First-principles data

tetragonal Rh1 Si2 Ti2 (space group P4/mbm, no. 127)
functional: DFT-r2SCAN
density of states within about 0.2 eV of the Fermi level: 0.500 states/eV per atom

MgYPd (space group P-62m), (10-10) surface, 12.8 Å film
functional: r²SCAN+D3(BJ)-ATM
density of states within about 0.2 eV of the Fermi level: 0.819 states/eV per atom

kotulskite (PdTe) (space group P63/mmc)
functional: DFT (LDA)
density of states within about 0.2 eV of the Fermi level: 0.528 states/eV per atom
mean Fermi velocity: 5.724 10⁵ m/s

(100)-oriented tetragonal La2 Mg1 N2 surface (space group I4/mmm, no. 139), slab thickness = 9.3 Å
functional: DFT-HSE06
density of states within about 0.2 eV of the Fermi level: 0.372 states/eV per atom

Ca4YSe5 (space group I4/m), (110) surface, 13.0 Å film
functional: DFT-HSE06
density of states within about 0.2 eV of the Fermi level: 0.237 states/eV per atom

(112̄0)-oriented hexagonal Co1 Cs1 F3 surface (space group P6₃/mmc, no. 194), slab thickness = 9.3 Å
functional: DFT-PBEsol
density of states within about 0.2 eV of the Fermi level: 1.002 states/eV per atom
spin polarisation near the Fermi level: -100 %
largest spin moment on one atom: 2.606 μB

tetragonal Ge2 Hf2 Ru1 (space group P4/mbm, no. 127)
functional: DFT-r2SCAN
density of states within about 0.2 eV of the Fermi level: 0.289 states/eV per atom

Ag3Cu (space group P4/mmm), (110) surface, 8.0 Å film
functional: DFT-HSE06
remark: doubtful
density of states within about 0.2 eV of the Fermi level: 0.300 states/eV per atom